Calculated properties

wurtzite AlN, S–vacancy complex (S(N)–V(Al)), charge -1, spin 1/2, about C1 symmetry, nucleus: Al with 4 N at 1.87 to 1.89 Å, 1.87 Å from the atom with the most spin
functional: PBEsol on HSE06 geometries
remark: the isotropic part lacks core polarization
a_iso(²⁷Al): -23.8 MHz
²⁷Al anisotropic hyperfine constant b (A∥ = a + 2b): 0.95 MHz

indium zinc oxide (amorphous, 1 In per 5 Zn), Zn atom (bonded to 4 O at 1.96 to 2.20 Å), melt-quench model no. 3, without defects
functional: HSE06 on r2SCAN geometries
remark: such values missed their lab check; a learned potential made the glass
⁶⁷Zn quadrupolar coupling constant C_Q: 30.7 MHz

zinc-blende GeSi, Ta atom occupying a Ge lattice site, ordered structure, charge state -1, 2 unpaired electrons
functional: HSE06 (partly with r2SCAN force constants) + T-matrix
remark: not checked against measurements; leaves out scattering by the defect's spin or reorientation; from a small supercell, whose images affect the defect strongly; the real, disordered material conducts heat much less well
lowest phonon resonance frequency (sharp or broad resonance) in the scattering phase shifts: 2.1 THz

N2TaTi in #141, interstitial H atom, lowest-energy configuration, first shell of H: 2 Ta + 2 Ti + 4 N
functional: r²SCAN
remark: the real crystal is probably full of vacancies, unlike this ideal one
Bader charge on H: -0.45 e
H Bader volume: 2.9 Å^3

α-quartz O2Si, Ga–H complex (Ga(Si)–H(i)), minimum-energy configuration at every charge state
functional: r²SCAN
remark: not checked against measurements
P_min (q = 0), lowest principal value of the elastic dipole tensor P_ij (P > 0 for expansion): 0.9 eV
intermediate principal elastic dipole component, charge 0 (sign convention: positive = expansive): 1.5 eV
maximum eigenvalue of the elastic dipole tensor P_ij for q = 0 (positive = expansive): 4.9 eV

free-standing (110) slab of zinc blende (F-43m) ZnO, 10 cation layers thick, planes indexed in a 4.5 × 4.5 × 4.5 Å lattice, (2×2) surface mesh, loading of 3 HF/58 Å² on each face
functional: r2SCAN+rVV10
remark: not checked against measurements
⟨d_M–OH⟩ for surface μ_2-OH: 1.96 Å
mean net Bader charge of OH bridging 2 cations at the surface: -0.63 e
⟨d_M–OH⟩ for surface μ_3-OH: 2.02 Å
mean net Bader charge of OH bridging 3 cations at the surface: -0.62 e

single Fe adatom on the Rh(100) surface
functional: transition-state theory on PBEsol with r2SCAN+rVV10's prefactor
remark: the same calculation in r2SCAN+rVV10 missed its lab check on barriers
jump rate per path along the easiest diffusion direction at 25 °C: 0.0017 s⁻¹
jump rate per path along the easiest diffusion direction at 100 °C: 2.0 s⁻¹
jump rate per path along the easiest diffusion direction at 250 °C: 6700 s⁻¹
jump rate per path along the easiest diffusion direction at 400 °C: 600000 s⁻¹

gallium zinc oxide (amorphous, 1 Ga per 1 Zn), Zn atom (bonded to 4 O; to 3 O without the defect; 3.58 Å from the defect) at an O vacancy (charge +2; the missing O was bonded to 2 Ga and 1 Zn; nearest metals Zn at 2.0 Å, Ga at 2.2 Å, Ga at 2.9 Å, Zn at 3.3 Å and Ga at 3.5 Å)
functional: HSE06 on r2SCAN geometries
remark: such values missed their lab check; a learned potential made the glass
⁶⁷Zn quadrupolar coupling constant C_Q: 43.1 MHz